First-principles data

hexagonal ZnO (space group P6_3mc), wurtzite phase, under uniaxial tensile stress in the [0001] direction; DFT (r2SCAN); Young's modulus (at small strain): 146 GPa
Ge (space group Fd-3m), in tension along [221], other stresses relaxed; DFT (r2SCAN); Young's modulus (at small strain): 144 GPa